Crystal & Symmetry & Theory & Result \\
\hline
orthorhombic Ir$_{2}$In$_{3}$ & #71 & r²SCAN & elastic stiffness constant C$_{44}$ 33.1 GPa; elastic stiffness constant C$_{55}$ 53.8 GPa; elastic stiffness constant C$_{66}$ 53.3 GPa \\
tetragonal Ce$_{2}$SbON & #119 & r2SCAN shifted to the HSE06 gap & long-wavelength refractive index 5.74; optical permittivity ε$_{opt}$ 33.0; refractive index n (λ = 589 nm) 2.21; long-wavelength birefringence 1.086; Δn at 589 nm 0.470; direct absorption edge (α = 1 μm⁻¹) 0.34 eV \\
orthorhombic Co$_{5}$RuAl$_{6}$ & #65 & r²SCAN & elastic stiffness constant C$_{44}$ 153 GPa; elastic stiffness constant C$_{55}$ 154 GPa; elastic stiffness constant C$_{66}$ 116 GPa \\
tetragonal LuCu$_{2}$Si$_{2}$ & #139 & r²SCAN & unscreened free-carrier plasma energy ħω_p 4.90 eV; lowest of the three principal unscreened plasma energies 4.61 eV; lowest plasmon energy 17.21 eV; solar-weighted absorptance of an optically thick sample 46 %; T$_{vis}$ of a 10 nm film 28 %; hyperbolic bandwidth 0.00 eV \\